Simulation summary

HSE06 predicts that In on Hf's site next to interstitial H in monoclinic HfO2 (P21/c) (charge +1, spin 1/2, about C1 symmetry) has a total spin population on the H atoms of 0.00 electrons, a total spin population on the Hf atoms of -0.03 electrons, a total spin population on the In atoms of 0.00 electrons and a total spin population on the O atoms of 1.03 electrons.